Simulation summary

LaRuCuP2 in P4/nmm, no spin by DFT-r2SCAN → crystallographic density Dx 6.95 g/cm3, crystal binding energy relative to isolated atoms 5.19 eV/atom, D(EF) 0.37 per eV per atom
(C2H3N3)2(I2) in P-1, #2 by r2SCAN+D4 → crystallographic density Dx 2.62 g/cm3